Simulation summary

- wurtzite AlN, N-site Sb, charge +2, spin 1, about Cs symmetry, nucleus: N with 4 Al at 1.87 to 1.91 Å, 2.99 Å from the atom with the most spin, mean of 2 alike: hybrid DFT (HSE06) principal component of A(¹⁴N) with the smallest absolute value 6.22 MHz, principal component of A(¹⁴N) with the second-largest magnitude 6.26 MHz, principal ¹⁴N hyperfine coupling constant of largest magnitude 15.4 MHz, core spin-polarisation contribution to the ¹⁴N Fermi contact term -2.90 MHz